r2SCAN ΔSCF on r2SCAN+rVV10 geometries predicts that a Hf atom (bonded to 4 Cl, and to O and N of the surface) of intact adsorbed HfCl4 on aminated monoclinic HfO2(001), with 3.8 bridging NH2 and 3.8 bridging OH per nm² (coverage 0.95 per nm²) (remark: not checked against measurements; the surface is metastable, as it has a lower form; less sure for a transition metal in a compound) has a ΔBE(Hf 4f7/2) vs. gas-phase HfCl4 (reference Hf bonded to 4 Cl) of -2.67 eV, an initial-state contribution to the Hf 4f7/2 core-level shift relative to Hf bonded to 4 Cl in gas-phase HfCl4 of -1.43 eV and a screening contribution to the Hf 4f7/2 binding energy shift with respect to Hf bound to 4 Cl atoms in gaseous HfCl4 of -1.24 eV.
RPBE ΔSCF on r2SCAN+rVV10 geometries predicts that a Hf atom (bonded to 3 N and C, and to 3 W of the surface) of intact adsorbed HfCp(NMe2)3 on uncovered (110) face of tungsten (θ = 0.88 nm⁻²) (remark: not checked against measurements; partly dissociated, with a bond stretched by over 18%; less sure for a transition metal in a compound) has a core-level Hf 4f7/2 binding-energy shift (relative to Hf bonded to 3 N and 5 C in gaseous HfCp(NMe2)3, after adding the adsorbate-free surface's work function) of -0.64 eV.
r2SCAN ΔSCF on r2SCAN+rVV10 geometries predicts that a Hf atom (bonded to 3 N and 5 C) of intact adsorbed HfCp(NMe2)3 on uncovered (111) face of platinum (θ = 0.94 nm⁻²) (remark: not checked against measurements; less sure for a transition metal in a compound) has a core-level Hf 4f7/2 binding-energy shift (relative to Hf bonded to 3 N and 5 C in gaseous HfCp(NMe2)3, after adding the adsorbate-free surface's work function) of 1.53 eV, an initial-state part of the Hf 4f7/2 shift (relative to Hf bonded to 3 N and 5 C in gaseous HfCp(NMe2)3, after adding the adsorbate-free surface's work function) of 3.74 eV and a final-state (screening) part of the Hf 4f7/2 shift (relative to Hf bonded to 3 N and 5 C in gaseous HfCp(NMe2)3, after adding the adsorbate-free surface's work function) of -2.21 eV.
HSE06 ΔSCF on r2SCAN+rVV10 geometries gives a Hf atom (bonded to 4 N, and to O of the surface) of intact adsorbed Hf(NMe2)4 on hydroxylated MgO(111), with 13.1 bridging OH per nm² (coverage 1.09 per nm²) (remark: not checked against measurements; less sure for a transition metal in a compound) a Hf 4f7/2 core-level binding energy shift relative to hafnium bonded to 4 nitrogen atoms in gas-phase tetrakis(dimethylamido)hafnium of -1.43 eV.
HSE06 ΔSCF on r2SCAN+rVV10 geometries gives a Hf atom (in C10H10ClHf; bonded to Cl and 10 C, and to O of the surface) of reacted HfCp2Cl2 (split into C10H10ClHf (on O) and Cl (on Zr)) on hydroxylated monoclinic ZrO2 (-111) facet with 4.5 μ-OH groups per nm² (θ = 0.75 nm⁻²) (remark: not checked against measurements; other products may be lower; less sure for a transition metal in a compound) a core-level Hf 4f7/2 binding-energy shift (relative to Hf bonded to 2 Cl and 10 C in gaseous HfCp2Cl2) of -0.61 eV.
PBEsol ΔSCF on r2SCAN+rVV10 geometries predicts that a Hf atom (bonded to 4 Cl, and to F of the surface) of intact adsorbed HfCl4 on (0001)-oriented β-Si3N4 with 6.0 F per nm² and 6.0 NH per nm² (θ = 0.67 nm⁻²) (remark: not checked against measurements; less sure for a transition metal in a compound) has a ΔBE(Hf 4f7/2) vs. gas-phase HfCl4 (reference Hf bonded to 4 Cl) of -1.15 eV.
RPBE ΔSCF on r2SCAN+rVV10 geometries gives a Hf atom (bonded to 4 N, and to N of the surface) of intact adsorbed Hf(NEtMe)4 on clean TiN(100) (θ = 0.56 nm⁻²) (remark: not checked against measurements; less sure for a transition metal in a compound) a core-level Hf 4f7/2 binding-energy shift (relative to Hf bonded to 4 N in gaseous Hf(NEtMe)4, after adding the adsorbate-free surface's work function) of -1.35 eV.